Simulation summary

Ho2Ru2O7 in Fd-3m by r2SCAN => electron effective mass m* 1.30 m_e
Cd₃CoCl₈ in R3̄m by r2SCAN+U+rVV10 => electron effective mass m* 47.00 m_e
Ag₆NiF₈ in R3̄ by r2SCAN+U => electron effective mass m* 0.51 m_e
K2SeBr2Cl4 in I4/mmm by r2SCAN+rVV10 => electron effective mass m* 0.45 m_e
Pb₂Bi₂O₇ in Cm by r2SCAN => electron effective mass m* 0.51 m_e
Co2Cr3O12 in Pbcn by r2SCAN+U => electron effective mass m* 2.00 m_e
KLiPuSe3 in Cmcm by r2SCAN+rVV10 => electron effective mass m* 6.00 m_e
TeCl in C2/m by r2SCAN+rVV10 => electron effective mass m* 0.33 m_e
CsAl(SeO₄)₂ in C2/m by r2SCAN => electron effective mass m* 0.63 m_e
FrAuH₃ in I4/mmm by r2SCAN => electron effective mass m* 0.43 m_e
Li₃WO₄ in P1̄ by r2SCAN+U => electron effective mass m* 3.00 m_e
Mn₂FeAlO₆ in P1 by r2SCAN+U => electron effective mass m* 1.80 m_e
AgGa₅Se₄S₄ in P4̄2m by r2SCAN => electron effective mass m* 0.23 m_e
alpha-TeO₂ by r2SCAN => electron effective mass m* 1.10 m_e
C14H14Cl2CoN4 in P21 by r2SCAN+rVV10 => electron effective mass m* 22.00 m_e
Sr₂ZnSbAs in Cmc2₁ by r2SCAN+rVV10 => electron effective mass m* 0.17 m_e
C₁₄H₁₄N₂O₄S in P1̄ by r2SCAN+rVV10 => electron effective mass m* 46.00 m_e
CaTmCuSe₃ in Cmcm by r2SCAN => electron effective mass m* 0.66 m_e
Cs2WSCl5 in I4mm by r2SCAN+U+rVV10 => electron effective mass m* 4.40 m_e
AgAuIn₂S₄ in I4̄2m by r2SCAN+rVV10 => electron effective mass m* 0.07 m_e
MnFeCl₆ in C2/m by r2SCAN+U+rVV10 => electron effective mass m* 2.30 m_e
KFeNpN₃ in P1̄ by r2SCAN => electron effective mass m* 1.90 m_e
Lu₂Ti₂O₇ in C2/m by r2SCAN => electron effective mass m* 6.50 m_e
Bi₁₄WO₂₄ in P1 by r2SCAN => electron effective mass m* 1.20 m_e